When SnSc2CaO6 in No. 146 is calculated with MGGAC, the hole conductivity effective mass (directional harmonic mean) is 2.896 m0.
We ran rSCAN on Ca2SrO3 in No. 164 and found that its hole conductivity effective mass (directional harmonic mean) is 0.878 m0.
When BaKP in No. 216 is calculated with PBEsol (remark: doubtful), the hole conductivity effective mass (directional harmonic mean) is 1.200 m0.
We ran r²SCAN on K3TeO4Cl in P-43m (remark: doubtful) and found that its hole conductivity effective mass (directional harmonic mean) is 8.160 m0.
We ran rVV10 on Ge2As2S2Te3 in No. 160 (remark: doubtful: two programs disagree under rVV10) and found that its hole conductivity effective mass (directional harmonic mean) is 0.310 m0.
When Cs5AuO2Te in P4/mmm is calculated with optB88-vdW (remark: doubtful), the hole conductivity effective mass (directional harmonic mean) is 1.801 m0.
When MgZn2BaSi2O8 in No. 147 is calculated with PBEsol (remark: doubtful), the hole conductivity effective mass (directional harmonic mean) is 3.867 m0.
When SrCaGe in F-43m is calculated with r²SCAN, the hole conductivity effective mass (directional harmonic mean) is 0.629 m0.
We ran PBEsol+D3(BJ) on NaLiK2S2 in C2 and found that its hole conductivity effective mass (directional harmonic mean) is 0.934 m0.
When InBi3Se3Te3 in No. 160 is calculated with r2SCAN+rVV10, the hole conductivity effective mass (directional harmonic mean) is 0.739 m0.
We ran rVV10 on Sn2CdIBr5 in No. 8 (remark: doubtful) and found that its hole conductivity effective mass (directional harmonic mean) is 1.057 m0.
We ran HSE06 on ScIn3O6 in R3 (remark: doubtful) and found that its hole conductivity effective mass (directional harmonic mean) is 1.787 m0.
When Pt3S5O in No. 146 is calculated with LDA, the hole conductivity effective mass (directional harmonic mean) is 0.840 m0.
When Li2NaSbBr6 in No. 148 is calculated with PBEsol+D3(BJ), the hole conductivity effective mass (directional harmonic mean) is 1.761 m0.
We ran PBEsol on Al2Au2Se3Te in No. 5 (remark: doubtful) and found that its hole conductivity effective mass (directional harmonic mean) is 0.591 m0.
When Mg2BaP2O8 in No. 148 is calculated with PBEsol, the hole conductivity effective mass (directional harmonic mean) is 2.064 m0, the G_VRH is 52.02 GPa, the modulus of elasticity (Hill average) is 126.1 GPa, the C11 is 206.6 GPa and the C12 is 64.18 GPa.
We ran LDA on Sr3PCl3 in Pm-3m and found that its hole conductivity effective mass (directional harmonic mean) is 0.395 m0.
When Al6TeO12 in No. 148 is calculated with LDA+U, the hole conductivity effective mass (directional harmonic mean) is 1.120 m0.
We ran r²SCAN on GaIn6P7 in No. 160 and found that its hole conductivity effective mass (directional harmonic mean) is 0.182 m0.
We ran PBEsol on K5YBa2S6 in No. 12 and found that its hole conductivity effective mass (directional harmonic mean) is 2.083 m0, its G_VRH is 6.88 GPa, its modulus of elasticity (Hill average) is 18.30 GPa, its Poisson's ratio (Hill) is 0.329 and its aggregate compressional wave velocity VP is 3.188 km s⁻¹.
When GaYO2S in No. 99 is calculated with LMBJ, the hole conductivity effective mass (directional harmonic mean) is 0.994 m0.
When TaTiVO6 in No. 102 is calculated with HSE06 (remark: doubtful), the hole conductivity effective mass (directional harmonic mean) is 2.194 m0.
We ran PBEsol on ZrHfN2O in No. 107 (remark: doubtful) and found that its hole conductivity effective mass (directional harmonic mean) is 0.582 m0.
When CdMg2P2 in No. 156 is calculated with TASK, the hole conductivity effective mass (directional harmonic mean) is 0.416 m0.